First-principles data

pristine Si(100) in the p(2×2) buckled-dimer reconstruction after an uptake of 5.1 Br atoms nm⁻², recoil ejection of Br from the surface, kick along the outward normal to the Br atom, which has 1 Br-Si bond to the surface and is outermost, 1.18 nm² cell at 0 K | HSE06 on r2SCAN geometries (remark: the same calculation in r2SCAN missed its lab check on differences between elements' cohesive energies) | neutral Br removal energy at frozen geometry: 3.50 eV
fluorinated monoclinic HfO2(001), with 7.6 bridging F per nm², recoil ejection of F from the surface, kick 50° from the outward normal at a random open azimuth to the F atom, which has 2 F-Hf bonds to the surface and is outermost, 1.06 nm² cell at 0 K | RPBE on r2SCAN geometries (remark: not checked against measurements) | neutral F removal energy at frozen geometry: 6.78 eV